Calculated properties

Compound	Case	Theory	Remark	Closest Se–Co contact distance to the surface [Å]	Longest adsorbate–surface Se–Co bond [Å]	Vertical distance above the highest heavy atom of the adsorbate-free surface [Å]
clean Co(0001)	Se atom (bonded to 3 Co of the surface) of reacted H2Se (split into Se (on Co) and 2 × H (on Co)), adsorption density 1.19 nm⁻²	r²SCAN+rVV10	other products may be lower	2.32	2.34	1.9